Computed values

According to mTASK, Ga4SnAs2Se (space group I-42m) has a mean electron mass of 0.06 electron masses. At the TASK level, InAl3As2Sb2 (space group R3m) shows a mean electron mass of 0.12 electron masses.